First-principles data

* bond scission of adsorbed CH<sub>3</sub>CH(CH<sub>3</sub>)O that gives CH<sub>3</sub>C(CH<sub>3</sub>)O* and H* on cobalt (0001): rev-vdW-DF2 C-H distance in the transition state (breaking bond) 1.57 Å, magnitude of the transition state's imaginary frequency (rigid slab) 888 cm-1, net Bader charge on the adsorbate in the transition state -0.58 e, zero-point correction to the forward barrier -0.20 eV